Simulation summary

Fe$_5$Si (P$\bar{3}$m1, no. 164) | r2SCAN | net magnetic moment μ 2.08 μB/atom
LaNiGe$_3$ (I4mm, no. 107) | r2SCAN | D$_{calc}$ 7.34 g/cm^3 | decomposition energy (negative if stable) 12 meV atom⁻¹ | cohesive energy 4.68 eV per atom | DOS at the Fermi level 0.22 per eV per atom
InRhTiO5 (P1) | r2SCAN | heat of formation -2.05 eV per atom
TaTcO$_4$ (I4$_1$md, no. 109) | r2SCAN | maximum altermagnetic spin splitting 0.46 eV | average altermagnetic spin splitting 0.161 eV | energy of the lowest non-altermagnetic order relative to the lowest altermagnetic order 41.7 meV per magnetic atom
Rb2CuPd2S4 (Fmmm) | r²SCAN+rVV10 | shear modulus G 10 GPa | Young's modulus (Y) 26 GPa
SrTiTeO$_5$ (C2/c, no. 15) | r2SCAN | average volume per atom 14.6 A^3/atom
calcite-type FeBO3 (R-3c), (10-14) surface | r²SCAN+U | surface energy per unit area 0.86 J m⁻²
Zn2Ga3MoO8 (P4322) | r2SCAN | D$_{calc}$ 6.32 g/cm^3 | decomposition energy (negative if stable) 39 meV atom⁻¹ | cohesive energy 4.78 eV per atom
Ag2AlO(BO3) (P-3) | r2SCAN | heat of formation -1.86 eV per atom
PbSn$_3$Se$_4$ (Pm$\bar{3}$m, no. 221) | r²SCAN+rVV10 | bulk modulus B$_0$ 55 GPa
Ag2TaXeF11 (C2/c) | HSE06+D3 | maximum local moment m$_{max}$ 0.56 μ_B | saturation magnetization 0.00 T
CuNbO4 (I4/mcm) | PET-MAD, harmonic, on a structure that the potential relaxed and DFT didn't | MLIP-predicted lowest ω$_{opt}$(Γ) (< 0 if imaginary) 146 cm-1 | MLIP highest zone-center phonon frequency without the non-analytical correction 727 cm-1 | minimum phonon frequency over cell-doubling q-points with a machine-learned interatomic potential (negative values denote imaginary frequencies) 88 cm-1 | largest imaginary phonon frequency from a machine-learning potential (given as negative, 0 if none) 0 cm-1 | highest phonon frequency from a machine-learned interatomic potential 763 cm-1 | mean phonon frequency ⟨ω⟩ (MLIP) 394 cm-1
K$_2$Nb$_5$O$_9$ (P4/mmm, no. 123) | r2SCAN | shear modulus G 109 GPa | Young's modulus (Y) 277 GPa
Co$_5$Ni$_2$In$_{11}$ (C2, no. 5) | r2SCAN (remark: the magnetic order is undecided) | net magnetic moment μ 0.11 μB/atom
Sr$_3$La$_2$Sb$_4$ (P2$_1$2$_1$2$_1$, no. 19) | r2SCAN | D$_{calc}$ 5.35 g/cm^3 | decomposition energy (negative if stable) 34 meV atom⁻¹ | cohesive energy 3.97 eV per atom
Ni$_5$Pd$_3$ (P4/mmm, no. 123) | r2SCAN | average volume per atom 12.3 A^3/atom
KNa2VO4 (I-42m) | r2SCAN | D$_{calc}$ 2.78 g/cm^3 | cohesive energy 4.74 eV per atom
Mn$_3$FeBe$_2$B$_4$ (Amm2, no. 38), double counting: fixed, bands: pbesol, kelvin: 600 | PBEsol+DMFT at 600 K with a fixed double counting, paramagnetic | paramagnetic DMFT band gap 0.0 eV | DMFT mass renormalization 1.59 | electronic specific heat coefficient γ per formula unit from dynamical mean-field theory 21.8 mJ/(mol K²) | largest PM-state long-lived site magnetic moment along one axis calculated with DMFT 0.53 μ_B | largest single-axis instantaneous local moment from dynamical mean-field theory 1.80 μ_B
Hf$_3$FeCo$_2$N (Fd$\bar{3}$m, no. 227), double counting: fixed, kelvin: 600 | r²SCAN+DMFT at 600 K with a fixed double counting | spectral weight on magnetic ions normalised to the total at the poorer edge of the DMFT energy gap, assigned 0 if there is no gap or a broad band sets it 0.00 %
ZrSbAs (P4/mmm, no. 123) | r²SCAN+rVV10 | D$_{calc}$ 6.71 g/cm^3 | decomposition energy (negative if stable) 304 meV atom⁻¹ | cohesive energy 4.54 eV per atom | DOS at the Fermi level 0.35 per eV per atom
Cu2WO5 (C2/m) | r²SCAN+U | average volume per atom 13.5 A^3/atom
Li$_4$Ga$_3$AlGe$_4$ (P6$_3$mc, no. 186) | r2SCAN | bulk modulus B$_0$ 61 GPa
VOF (P2/m) | r²SCAN+U | calculated minimum direct band gap 0.88 eV
BNO$_4$ (Cc, no. 9) | r²SCAN+rVV10 | average volume per atom 11.6 A^3/atom
ScCoPd$_2$ (P4/mmm, no. 123), j: 0.44, double counting: fixed, bands: pbesol, kelvin: 600 | PBEsol+DMFT at 600 K with J = 0.44 eV and a fixed double counting | spectral weight on magnetic ions normalised to the total at the poorer edge of the DMFT energy gap, assigned 0 if there is no gap or a broad band sets it 0.00 %
Ti$_2$MoTe$_4$ (P2$_1$/m, no. 11) | r2SCAN | average volume per atom 24.8 A^3/atom
Nb2Se3 (P21/m), (10-1) surface | r2SCAN | workfunction 4.80 eV
InIr2O6 (P21/m) | HSE06 | calculated minimum direct band gap 0.63 eV
BaIr$_5$B$_3$ (Cm, no. 8) | r2SCAN | average volume per atom 15.4 A^3/atom
SrFe$_4$O$_7$ (P$\bar{3}$1c, no. 163) | r²SCANh | heat of formation -2.06 eV per atom
Cu5FeAlRh5O13 (P3m1) | r²SCAN+U | calculated minimum direct band gap 0.75 eV
TiVAl$_4$ (P4/nmm, no. 129) | r2SCAN | shear modulus G 89 GPa | Young's modulus (Y) 217 GPa